First-principles data

YbGa2P2 in P-3m1 was studied in GGA-PBEsol, where its electronic DOS in a window of about ±0.2 eV centered on the Fermi energy equals 0.367 states/eV per atom. Within HSE06, NiAgPt in Imma (at 4.5 GPa) is found to have an electronic DOS in a window of about ±0.2 eV centered on the Fermi energy of 0.232 states/eV per atom, a spin polarisation near the Fermi level of -10.58 % and a max. atomic spin moment ms of 0.934 μ_B. AlPd2Cu in P4/mmm was studied in LDA, where its electronic DOS in a window of about ±0.2 eV centered on the Fermi energy equals 0.179 states/eV per atom, its Fermi-surface average of vF equals 7.031 10⁵ m/s, its Hill shear modulus equals 83.92 GPa, its E_Hill equals 220.8 GPa, its elastic constant C11 equals 290.1 GPa and its elastic constant C12 equals 147.3 GPa. Within LDA, TiFeGa in I4mm is found to have an electronic DOS in a window of about ±0.2 eV centered on the Fermi energy of 0.543 states/eV per atom, a Fermi-surface average of vF of 1.888 10⁵ m/s, a spin polarisation near the Fermi level of 24.95 % and a max. atomic spin moment ms of 1.238 μ_B. Within r²SCAN, CrNbF6 in P4/mmm (spins ferromagnetic) is found to have an electronic DOS in a window of about ±0.2 eV centered on the Fermi energy of 0.332 states/eV per atom, a spin polarisation near the Fermi level of -35.90 % and a max. atomic spin moment ms of 3.126 μ_B. BaAs3 in C2/m (-2% uniaxial strain along [001]) was studied in GGA-PBEsol, where its electronic DOS in a window of about ±0.2 eV centered on the Fermi energy equals 0.107 states/eV per atom, its E_strained − E_unstrained equals 1.836 meV/atom and its σ (uniaxial, tension positive) equals -1.104 GPa. Within vdW-DF3-opt1, YGe in P63/mmc (started as wurtzite) is found to have an electronic DOS in a window of about ±0.2 eV centered on the Fermi energy of 1.235 states/eV per atom, a Fermi-surface average of vF of 2.723 10⁵ m/s and a ΔE relative to Cmcm of 619.8 meV/atom. ε-Fe3C was studied in LDA, where its electronic DOS in a window of about ±0.2 eV centered on the Fermi energy equals 0.844 states/eV per atom, its spin polarisation near the Fermi level equals -29.77 % and its max. atomic spin moment ms equals 1.811 μ_B. CsIrF6 in R-3m (-0.75% uniaxial strain along [0001]) was studied in vdW-DF-C09 (remark: doubtful: the average over energy may be far from the value at the Fermi level itself, and can even change the other way), where its electronic DOS in a window of about ±0.2 eV centered on the Fermi energy equals 0.964 states/eV per atom. AgRu in Pm-3m was studied in AM05, where its electronic DOS in a window of about ±0.2 eV centered on the Fermi energy equals 1.484 states/eV per atom, its Fermi-surface average of vF equals 3.645 10⁵ m/s and its ΔE relative to P4/mmm equals 231.1 meV/atom. Al4N2AsSb in Pmm2 (-1% biaxial strain in the (100) plane) was studied in GGA-PBEsol, where its electronic DOS in a window of about ±0.2 eV centered on the Fermi energy equals 0.232 states/eV per atom. Within GGA-PBEsol, Nb4GaC2 in R-3m is found to have an electronic DOS in a window of about ±0.2 eV centered on the Fermi energy of 0.413 states/eV per atom, a Hill shear modulus of 102.3 GPa, an E_Hill of 262.9 GPa, an elastic constant C11 of 377.1 GPa, an elastic constant C12 of 117.7 GPa and an elastic constant C13 of 130.6 GPa. Within HSE06, LaMn2Sn2 in I4/mmm is found to have an electronic DOS in a window of about ±0.2 eV centered on the Fermi energy of 0.490 states/eV per atom and a max. atomic spin moment ms of 4.349 μ_B. Within OFR2, Ni2Co3Ru5 in Amm2 (Amm2 order with 30% unlike pairs) is found to have an electronic DOS in a window of about ±0.2 eV centered on the Fermi energy of 1.174 states/eV per atom, a spin polarisation near the Fermi level of -25.65 % and a max. atomic spin moment ms of 1.710 μ_B. hcp Al in P63/mmc (+1.8% shear strain between [0001] and [11-20]) was studied in r²SCAN, where its electronic DOS in a window of about ±0.2 eV centered on the Fermi energy equals 0.388 states/eV per atom and its Fermi-surface average of vF equals 14.97 10⁵ m/s. Within MS-B86bl, alpha-As (+4.5% uniaxial strain along [11-20]) (remark: doubtful: the k-mesh, or the interpolation on it, may be too coarse) is found to have an electronic DOS in a window of about ±0.2 eV centered on the Fermi energy of 0.096 states/eV per atom. Cu3AlTe4 in I-42m was studied in GGA-PBEsol, where its electronic DOS in a window of about ±0.2 eV centered on the Fermi energy equals 0.588 states/eV per atom. Within OFR2, MnCu4Hg5 in P4/mmm (+2.4% biaxial strain in the (001) plane) is found to have an electronic DOS in a window of about ±0.2 eV centered on the Fermi energy of 0.325 states/eV per atom, a spin polarisation near the Fermi level of -19.47 % and a max. atomic spin moment ms of 4.002 μ_B. Within v2-sregTM, TiNbNi2Cd2 in P-3m1 is found to have an electronic DOS in a window of about ±0.2 eV centered on the Fermi energy of 0.547 states/eV per atom. Within LDA, Mg2Hf2Sc in I4/mmm is found to have an electronic DOS in a window of about ±0.2 eV centered on the Fermi energy of 0.820 states/eV per atom. VSSe in Cm was studied in rev-vdW-DF2, where its electronic DOS in a window of about ±0.2 eV centered on the Fermi energy equals 0.585 states/eV per atom, its spin polarisation near the Fermi level equals -35.09 % and its max. atomic spin moment ms equals 0.715 μ_B. Within optB88-vdW, Pd8Ge in I4/mmm is found to have an electronic DOS in a window of about ±0.2 eV centered on the Fermi energy of 1.199 states/eV per atom. CaLa3Se4 in Cmmm was studied in WC, where its electronic DOS in a window of about ±0.2 eV centered on the Fermi energy equals 0.500 states/eV per atom. AlB2-type NbB2 was studied in LDA, where its electronic DOS in a window of about ±0.2 eV centered on the Fermi energy equals 0.345 states/eV per atom and its Fermi-surface average of vF equals 8.169 10⁵ m/s.